RPBE on r2SCAN geometries run on cubic iridium in Fm-3m, No. 225, He interstitial at the (111) CTB (remark: not checked against measurements) finished: minimum segregation energy over the fault sites (E_seg < 0 when bound) = -0.112 eV
r2SCAN run on cubic gold in Fm-3m, No. 225, Mo substituting for Au at an intrinsic stacking fault (ISF) on (111) (remark: not checked against measurements) finished: ΔE_seg (site adjacent to the fault plane, nearest position, negative = segregation favored) = 0.077 eV, minimum segregation energy among sites near the fault, negative if attractive = 0.007 eV
r2SCAN run on hexagonal carborundum in P63mc, No. 186, substitutional Ge on the C site at the (4,2) single Shockley stacking fault on the (0001) plane, 6H polytype, Zhdanov numbers counted towards the Si face, charge 0 (remark: not checked against measurements) finished: ΔE_seg (site adjacent to the fault plane, nearest position, negative = segregation favored) = 0.005 eV, minimum segregation energy among sites near the fault, negative if attractive = 0.004 eV
RPBE on r2SCAN geometries run on hexagonal elemental ruthenium in P63/mmc, No. 194, W substituting for Ru at the I2 intrinsic stacking fault on (0001) (remark: not checked against measurements) finished: ΔE_seg (site adjacent to the fault plane, nearest position, negative = segregation favored) = -0.072 eV
r2SCAN run on hexagonal aluminium nitride in P63mc, No. 186, Ge substituting for Al at the I1 intrinsic stacking fault on (0001), charge +1 (remark: not checked against measurements) finished: dopant segregation energy at the site closest to the fault plane, taken from the side of the polar fault with the lower dopant energy, negative values meaning segregation is favored = 0.046 eV, dopant segregation energy at the most favorable site near the fault, taken from the side of the polar fault with the lower dopant energy, negative values meaning segregation is favored = 0.001 eV
r2SCAN run on hexagonal rhenium in P63/mmc, No. 194, Zn substituting for Re at the I2 intrinsic stacking fault on (0001) (remark: not checked against measurements; the reference site may not be converged) finished: ΔE_seg (site adjacent to the fault plane, nearest position, negative = segregation favored) = 0.136 eV, minimum segregation energy among sites near the fault, negative if attractive = 0.005 eV
PBEsol on r2SCAN geometries run on cubic copper in Fm-3m, No. 225, N interstitial at the (111) intrinsic stacking fault (remark: not checked against measurements) finished: minimum segregation energy over the fault sites (E_seg < 0 when bound) = -0.230 eV
r2SCAN run on cubic molybdenum in Im-3m, No. 229, Pb_Mo at the unstable stacking fault along the 1/2[1-11] slip path on (110) (remark: not checked against measurements) finished: ΔE_seg (site adjacent to the fault plane, nearest position, negative = segregation favored) = -0.973 eV, change in fault energy per 1% of sites, estimated for a dilute random solid solution = -40.0 mJ/m²